Formula	System	Theory	Remark	Result
wurtzite-structure GaN with 33.3% of its cation sites occupied by Y	(0001) layer biaxially strained by -2%, one Ga32Y16N48 quasirandom cell, no configurational averaging	r2SCAN+rVV10	-	mean Z* of Ga normal to the c axis 2.68 e; Z*_33(Ga), mean, with axis 3 along c 2.78 e; mean Z* of Y normal to the c axis 3.25 e; Z*_33(Y), mean, with axis 3 along c 3.39 e; mean Z* of N normal to the c axis -2.87 e; Z*_33(N), mean, with axis 3 along c -2.98 e
wurtzite-structure GaN with 16.7% of its cation sites occupied by La	(0001) layer biaxially strained by +2%, one Ga40La8N48 quasirandom cell, no configurational averaging	r2SCAN+rVV10	-	mean Z* of Ga normal to the c axis 2.72 e; Z*_33(Ga), mean, with axis 3 along c 2.78 e; mean Z* of La normal to the c axis 3.82 e; Z*_33(La), mean, with axis 3 along c 4.08 e; mean Z* of N normal to the c axis -2.91 e; Z*_33(N), mean, with axis 3 along c -3.00 e
ZrO2 in the tetragonal P42/nmc structure with Ga replacing 6.25% of the cations, charge-balanced by vacancies on 1.56% of the O sites	on a (111) polar-phase template at +3% epitaxial strain, in its own energetically favored orientation, one Zr30Ga2O63 quasirandom configuration	r2SCAN+rVV10	the tetragonal cell is distorted, and is tetragonal only on average	average Born effective charge of Ga 3.30 e; average Born effective charge of Zr 5.33 e; average Born effective charge of O -2.64 e
monoclinic (P21/c) Hf0.5Zr0.5O2 with Ga on 6.25% of the cation sites and compensating vacancies on 1.56% of the O sites	clamped to the polar phase's (001) plane at 0% biaxial strain, in its own lowest orientation, one quasi-random Hf15Zr15Ga2O63 cell	r2SCAN+rVV10	-	average Born effective charge of Ga 3.50 e; average Born effective charge of Hf 5.13 e; average Born effective charge of Zr 5.22 e; average Born effective charge of O -2.58 e